* tetragonal Sr₂PbTiO₆ (space group P4/mmm, #123): TPSS formation energy -2.40 eV per atom
* tetragonal TiNiSi₂ (space group P4/mmm, #123): SevenNet-l3i5 (machine-learned potential) volume 12.9 Å³ per atom
* C2Si (space group P3m1): GGA-PBE lowest optical phonon at the zone centre (negative if imaginary) 227.2 cm⁻¹, mean electronic relative permittivity 7.095, long-wavelength refractive index (mean over directions) 2.664, birefringence (extraordinary less ordinary index) -0.047
* cubic TiSiO₄ (titanium orthosilicate) (space group F4̄3m, #216), keeping the HfSiO₄ lattice: GGA-PBEsol lowest optical phonon at the zone centre (negative if imaginary) 182.9 cm⁻¹, mean electronic relative permittivity 2.690, long-wavelength refractive index (mean over directions) 1.640, birefringence (extraordinary less ordinary index) 0.000